DFT results

r2SCAN meta-GGA gives cubic Zr-In compound Zr₃In (space group No. 223) a G-modulus of 54 GPa and a Young's modulus E of 137 GPa.
r2SCAN+rVV10 predicts that tetragonal ZnCN₂ (space group No. 122) has a G-modulus of 23 GPa and a Young's modulus E of 64 GPa.
r2SCAN meta-GGA predicts that orthorhombic manganese gallium nitride Mn₅GaN₂ (space group No. 65) has a G-modulus of 70 GPa and a Young's modulus E of 174 GPa.
r2SCAN meta-GGA predicts that monoclinic potassium niobium oxide KNbO₃ (space group No. 13) has a G-modulus of 15 GPa and a Young's modulus E of 41 GPa.
r2SCAN meta-GGA gives hexagonal hafnium arsenide Hf₅As₄ (space group No. 193) a G-modulus of 62 GPa and a Young's modulus E of 162 GPa.
r2SCAN meta-GGA gives tetragonal Pt-Al compound Pt₈Al (space group No. 139) a G-modulus of 77 GPa and a Young's modulus E of 210 GPa.
r2SCAN meta-GGA predicts that RaPd2Sn (space group Pmmn) has a G-modulus of 19 GPa and a Young's modulus E of 50 GPa.
r2SCAN meta-GGA predicts that MgCr3Se4 (space group I4/mmm) has a G-modulus of 45 GPa and a Young's modulus E of 112 GPa.
r2SCAN+rVV10 predicts that monoclinic magnesium zinc beryllium selenide MgZnBe₂Se₄ (space group No. 7) has a G-modulus of 34 GPa and a Young's modulus E of 87 GPa.
r2SCAN+rVV10 predicts that tetragonal lithium cadmium aluminum telluride LiCd₂Al₅Te₁₀ (space group No. 82) has a G-modulus of 17 GPa and a Young's modulus E of 43 GPa.
r2SCAN+rVV10 gives tetragonal barium boride Ba₇B₃₀ (space group No. 123) a G-modulus of 67 GPa and a Young's modulus E of 156 GPa.
r2SCAN meta-GGA gives tetragonal scandium molybdenum silicide Sc₂MoSi₂ (space group No. 127) a G-modulus of 94 GPa and a Young's modulus E of 229 GPa.
r2SCAN+rVV10 gives cubic barium yttrium protactinium oxide Ba₂YPaO₆ (space group No. 225) a G-modulus of 66 GPa and a Young's modulus E of 170 GPa.
r2SCAN meta-GGA predicts that cubic bismuth platinum selenide BiPtSe (space group No. 198) has a G-modulus of 36 GPa and a Young's modulus E of 95 GPa.
r2SCAN meta-GGA gives Fe10GaB3 (space group Fm-3m) a G-modulus of 74 GPa and a Young's modulus E of 196 GPa.
DFT-LDA gives orthorhombic Ni-Ag-Zn compound NiAg₂Zn₅ (space group No. 38) a G-modulus of 36 GPa and a Young's modulus E of 99 GPa.
DFT (PBEsol) predicts that monoclinic yttrium gallium telluride Y₃GaTe₂ (space group No. 12) has a G-modulus of 32 GPa and a Young's modulus E of 83 GPa.
r2SCAN meta-GGA gives CaSi2Se5 (space group Cmce) a G-modulus of 13 GPa and a Young's modulus E of 33 GPa.
r2SCAN+rVV10 gives monoclinic ordered In₀.₅Ga₁.₅O₃ (space group No. 8) a G-modulus of 55 GPa and a Young's modulus E of 128 GPa.
r2SCAN meta-GGA predicts that hexagonal titanium germanide Ti₅Ge₃ (space group No. 193) has a G-modulus of 89 GPa and a Young's modulus E of 219 GPa.
r2SCAN meta-GGA gives SrBON (space group P21/c) a G-modulus of 40 GPa and a Young's modulus E of 103 GPa.
r2SCAN+rVV10 predicts that triclinic Er₁₀ZrCoNi₇Bi₁₁ (space group No. 1) has a G-modulus of 52 GPa.
r2SCAN+rVV10 gives rhombohedral CsGeCl₃ a G-modulus of 9 GPa and a Young's modulus E of 23 GPa.
r2SCAN+U+rVV10 predicts that GeMoO5 (space group P4/n) has a G-modulus of 47 GPa and a Young's modulus E of 109 GPa.